First-principles data

When an O vacancy with 2 N in place of 2 O beside it near the interface of orthorhombic Hf0.5Zr0.5O2(100) on amorphous Al2O3 (0.0 Å into the amorphous Al2O3 from interface 1) is calculated with HISS (remark: one site in one model; involves a charge at which two N have bonded as N2 or its anion; includes a wider rearrangement of the stack; the same calculation in HSE06 missed its lab check), the ε(+4/+2) above the valence band of orthorhombic-phase Hf0.5Zr0.5O2 is 2.91 eV.